According to r²SCAN, TaMoSe4 [P-6m2, No. 187] has a DOS within ~0.4 eV of E_F of 0.347 states/eV per atom. At the r²SCAN level, Na2NBr [P-6m2, No. 187] shows a DOS within ~0.4 eV of E_F of 0.326 states/eV per atom. At the GGA-PBEsol level, arsenic at the silicon position (AsSi) (site 3 of 4) in CoNi3Si8 [R-3m, No. 166] (4.17% As) shows a DOS within ~0.4 eV of E_F of 0.252 states/eV per atom. According to GGA-PBE, Co4Ag3Pd [R-3m, No. 166] has a DOS within ~0.4 eV of E_F of 1.144 states/eV per atom, a spin polarization around the Fermi energy of -74.55 % and a largest local magnetic moment (spin contribution) of 1.847 μB.